Calculated properties

PBEsol + Boltzmann transport with a constant mean free path run on Zr3Rh5 (space group Cmcm, orthorhombic), structure optimized with r2SCAN, axes chosen so that a > c > b (remark: the same calculation in r2SCAN missed its lab check; a component's sign depends on the scattering that is assumed) finished: ordinary R_H at 295 K (H ∥ a, low-field limit, negative if electron-like) = 0.401 ×10⁻¹⁰ m³/C, ordinary Hall coefficient R_0 at 295 K in a weak field parallel to b (negative for electron-like carriers) = 0.881 ×10⁻¹⁰ m³/C, weak-field ordinary Hall constant at 295 K for a c-axis field (positive if hole-like) = 0.104 ×10⁻¹⁰ m³/C, ordinary ⟨R_H⟩ (295 K, B → 0, orientation average) = 0.462 ×10⁻¹⁰ m³/C
r2SCAN + Boltzmann transport with a constant mean free path run on LaAuSn (space group P63mc, hexagonal), structure optimized with r2SCAN (remark: this method missed its lab check; its Fermi surface is small, so slight doping could change this greatly) finished: ordinary R_H at 295 K (H ∥ a, low-field limit, negative if electron-like) = 2.21 ×10⁻¹⁰ m³/C, weak-field ordinary Hall constant at 295 K for a c-axis field (positive if hole-like) = 273 ×10⁻¹⁰ m³/C, ordinary ⟨R_H⟩ (295 K, B → 0, orientation average) = 92.5 ×10⁻¹⁰ m³/C
HSE06 + Boltzmann transport with a constant mean free path run on BaRhGe3 (space group I4mm, tetragonal), structure optimized with r2SCAN (remark: the same calculation in r2SCAN missed its lab check; a component's sign depends on the scattering that is assumed) finished: ordinary R_H at 295 K (H ∥ a, low-field limit, negative if electron-like) = 0.470 ×10⁻¹⁰ m³/C, weak-field ordinary Hall constant at 295 K for a c-axis field (positive if hole-like) = 2.71 ×10⁻¹⁰ m³/C, ordinary ⟨R_H⟩ (295 K, B → 0, orientation average) = 1.22 ×10⁻¹⁰ m³/C
r2SCAN + Boltzmann transport with a constant mean free path run on ZrCuGe (space group Pnma, orthorhombic), geometry optimized at the r²SCAN level, axis convention b < a < c (remark: this method missed its lab check) finished: ordinary R_H at 295 K (H ∥ a, low-field limit, negative if electron-like) = 3.46 ×10⁻¹⁰ m³/C, ordinary Hall coefficient R_0 at 295 K in a weak field parallel to b (negative for electron-like carriers) = 3.42 ×10⁻¹⁰ m³/C, weak-field ordinary Hall constant at 295 K for a c-axis field (positive if hole-like) = 1.01 ×10⁻¹⁰ m³/C, ordinary ⟨R_H⟩ (295 K, B → 0, orientation average) = 2.63 ×10⁻¹⁰ m³/C
r2SCAN + spin-orbit coupling + Boltzmann transport with a constant mean free path run on beta1-Mg3In, structure optimized with r2SCAN (remark: the same calculation in r2SCAN missed its lab check) finished: ordinary R_H at 295 K (H ∥ a, low-field limit, negative if electron-like) = 1.27 ×10⁻¹⁰ m³/C, weak-field ordinary Hall constant at 295 K for a c-axis field (positive if hole-like) = -2.29 ×10⁻¹⁰ m³/C, ordinary ⟨R_H⟩ (295 K, B → 0, orientation average) = 0.080 ×10⁻¹⁰ m³/C
HSE06 + Boltzmann transport with a constant relaxation time run on ScCuSi (space group P-62m, hexagonal), structure optimized with r2SCAN (remark: the same calculation in r2SCAN missed its lab check on Hall coefficients for a constant mean free path; so anisotropic that a polycrystal's value can lie far from the mean) finished: ordinary R_H at 295 K (H ∥ a, low-field limit, negative if electron-like) = -5.24 ×10⁻¹⁰ m³/C, weak-field ordinary Hall constant at 295 K for a c-axis field (positive if hole-like) = 34.2 ×10⁻¹⁰ m³/C, ordinary ⟨R_H⟩ (295 K, B → 0, orientation average) = 7.90 ×10⁻¹⁰ m³/C
PBEsol + Boltzmann transport with a constant mean free path run on Nb3Si (space group I-4), r2SCAN structure (remark: the same calculation in r2SCAN missed its lab check; a component's sign depends on the scattering that is assumed) finished: ordinary R_H at 295 K (H ∥ a, low-field limit, negative if electron-like) = -2.08 ×10⁻¹⁰ m³/C, weak-field ordinary Hall constant at 295 K for a c-axis field (positive if hole-like) = -2.98 ×10⁻¹⁰ m³/C, ordinary ⟨R_H⟩ (295 K, B → 0, orientation average) = -2.38 ×10⁻¹⁰ m³/C
HSE06 + Boltzmann transport with a constant mean free path run on RbAu3Ga2 (space group Pnma, orthorhombic), structure optimized with r2SCAN, axes chosen so that a > c > b (remark: the same calculation in r2SCAN missed its lab check; so anisotropic that a polycrystal's value can lie far from the mean) finished: ordinary R_H at 295 K (H ∥ a, low-field limit, negative if electron-like) = -14.1 ×10⁻¹⁰ m³/C, ordinary Hall coefficient R_0 at 295 K in a weak field parallel to b (negative for electron-like carriers) = 21.6 ×10⁻¹⁰ m³/C, weak-field ordinary Hall constant at 295 K for a c-axis field (positive if hole-like) = 6.13 ×10⁻¹⁰ m³/C, ordinary ⟨R_H⟩ (295 K, B → 0, orientation average) = 4.54 ×10⁻¹⁰ m³/C
HSE06 + Boltzmann transport with a constant relaxation time run on Y5Si3C (space group P63/mcm, hexagonal), structure optimized with r2SCAN (remark: the same calculation in r2SCAN missed its lab check on Hall coefficients for a constant mean free path; so anisotropic that a polycrystal's value can lie far from the mean) finished: ordinary R_H at 295 K (H ∥ a, low-field limit, negative if electron-like) = 8.79 ×10⁻¹⁰ m³/C, weak-field ordinary Hall constant at 295 K for a c-axis field (positive if hole-like) = -39.2 ×10⁻¹⁰ m³/C, ordinary ⟨R_H⟩ (295 K, B → 0, orientation average) = -7.22 ×10⁻¹⁰ m³/C
r2SCAN + spin-orbit coupling + Boltzmann transport with a constant mean free path run on RhGa3 (space group Cmcm, orthorhombic), r²SCAN geometry, a < c < b setting (remark: the same calculation in r2SCAN missed its lab check) finished: ordinary R_H at 295 K (H ∥ a, low-field limit, negative if electron-like) = 4.01 ×10⁻¹⁰ m³/C, ordinary Hall coefficient R_0 at 295 K in a weak field parallel to b (negative for electron-like carriers) = 1.17 ×10⁻¹⁰ m³/C, weak-field ordinary Hall constant at 295 K for a c-axis field (positive if hole-like) = 1.56 ×10⁻¹⁰ m³/C, ordinary ⟨R_H⟩ (295 K, B → 0, orientation average) = 2.25 ×10⁻¹⁰ m³/C
r2SCAN + Boltzmann transport with electron-phonon scattering run on LiMg2Ga (space group Fm-3m, cubic) (remark: this method missed its lab check on Hall coefficients for a constant mean free path) finished: ordinary R_H (295 K, B → 0) = 7.99 ×10⁻¹⁰ m³/C, 295 K carrier Hall mobility (phonon scattering only) = 31 cm²/Vs
r2SCAN + spin-orbit coupling + Boltzmann transport with a constant mean free path run on Pd5SnSi (space group P4/mmm, tetragonal), structure optimized with r2SCAN (remark: the same calculation in r2SCAN missed its lab check) finished: ordinary R_H at 295 K (H ∥ a, low-field limit, negative if electron-like) = 4.04 ×10⁻¹⁰ m³/C, weak-field ordinary Hall constant at 295 K for a c-axis field (positive if hole-like) = 3.88 ×10⁻¹⁰ m³/C, ordinary ⟨R_H⟩ (295 K, B → 0, orientation average) = 3.98 ×10⁻¹⁰ m³/C